## wurtzite GaN (space group P63mc), Li on Ga's site next to O on N's site, charge 0, spin 1/2, about Cs symmetry, nucleus: Ga with 4 N at 1.94 to 1.95 Å, 4.38 Å from the atom with the most spin, mean of 2 alike
PBEsol on HSE06 geometries results
remark: the isotropic part lacks core polarization
isotropic ⁶⁹Ga hyperfine coupling a: -9.40 MHz
axial ⁶⁹Ga hyperfine coupling b (A∥ = a + 2b): 0.98 MHz

## beta-Ga2O3, C_O-Ca_Ga, charge 0, spin 1/2, on the O site with 3 Ga at a mean 1.91 Å and the Ga site with 6 O at a mean 2.00 Å, about C1 symmetry, nucleus: Ga with 5 O at 1.99 to 2.08 Å and 1 C at 2.06 Å, 2.06 Å from the atom with the most spin
DD-PBE0 on HSE06 geometries results
remark: the isotropic part lacks core polarization
isotropic ⁶⁹Ga hyperfine coupling a: -55.3 MHz
axial ⁶⁹Ga hyperfine coupling b (A∥ = a + 2b): 5.98 MHz